Calculated properties

crystal	space group	lab value	method	remark	result
cubic AlPbSrGeO6	F-43m	-	r²SCAN+rVV10	the magnetic order is undecided	maximum local magnetic moment 0.07 μ_B; Js 0.05 T; spin polarization ratio at the Fermi energy (absolute value) 33 %
alpha-nickel(II) sulfide	P6_3/mmc	ordered moment = 1.66 μB (NiAs type, for Ni, 4.2 K, neutron diffraction)	r2SCAN	-	maximum local magnetic moment 1.21 μ_B; Js 0.00 T; E(lowest non-FM order) − E(FM) -271 meV per magnetic atom